[DFT-r2SCAN] orthorhombic intermetallic Eu₂Al₃Sn₃ in Pmmm: theoretical density = 6.58 g/cm³, formation energy ΔEcp relative to the most competing phases = 105 meV per atom, E_coh = 3.45 eV per atom, DOS(EF) = 0.56 per eV per atom
[r²SCAN+U] Li2Ni3TeO8 in C2/m: enthalpy of formation = -1.4 eV per atom
[DFT-r2SCAN] trigonal gadolinium aluminum carbide (GdAl₄C₄) in P3̄m1: theoretical density = 4.61 g/cm³, formation energy ΔEcp relative to the most competing phases = 113 meV per atom, E_coh = 5.65 eV per atom, DOS(EF) = 0.37 per eV per atom
[DFT-r2SCAN] cubic SbBS₃ in P2₁3: V/N = 30 Å^3/atom
[DFT-r2SCAN] tetragonal Ti₄FeGeSb₂ in I4/mcm: enthalpy of formation = -0.5 eV per atom
[DFT-r2SCAN] tetragonal calcium cerium vanadium oxide (CaCeV₂O₈) in I4̄m2: B0 = 119 GPa
[DFT-r2SCAN] monoclinic strontium iron selenide (Sr₇Fe₂Se₁₀) in C2/m: largest atomic magnetic moment = 3.45 μB, μ0M = 0.00 T, energetic preference for ferromagnetism over the lowest-lying alternative ordering = -192 meV per magnetic atom
[vdW-DF3-opt2] monoclinic AlAsTe₃ in P2₁/m: net spin moment = 0.0 Bohr magnetons per atom
[r²SCAN+U] FeO in P21/c: net spin moment = 0.0 Bohr magnetons per atom
[r²SCAN+rVV10] trigonal sodium ruthenium iridium oxide (NaRuIrO₆) in P312: largest atomic magnetic moment = 1.17 μB, μ0M = 0.00 T, energetic preference for ferromagnetism over the lowest-lying alternative ordering = -123 meV per magnetic atom
[r²SCAN+U] orthorhombic Li₃Co₂SbO₆: enthalpy of formation = -1.8 eV per atom
[DFT-r2SCAN] TaNi2Ir in Cmcm: V/N = 13 Å^3/atom
[DFT-HSE06] triclinic thallium magnesium vanadium oxide (TlMgVO₄) in P1: theoretical energy band gap = 4.7 eV
[DFT-HSE06] rhombohedral MnBO₃ in R3̄: theoretical energy band gap = 2.5 eV
[an optimally tuned hybrid with spin-orbit coupling] antifluorite Rb2Te in Fm-3m: theoretical energy band gap = 3.8 eV; vs experiment: Rb2Te (phase not stated): band gap = 3.3 eV
[rev-vdW-DF2] CsMoO3 in P4mm: net spin moment = 0.0 Bohr magnetons per atom